According to DFT (r2SCAN), a cadmium-for-aluminum substitution (site 1 of 4) in trigonal Al2GaN3 (aluminum gallium nitride) (No. 156) (1 in 16) has a total spin magnetic moment of the cell of 1 μ_B and a highest spin moment of any atom of 0.225 μ_B.
According to HSEsol, a neutral N vacancy (site 1 of 4) in GaAl3N4 (Pmc21) (32-atom cell) (remark: doubtful) has a total spin magnetic moment of the cell of 0.500 μ_B and a highest spin moment of any atom of 0.047 μ_B.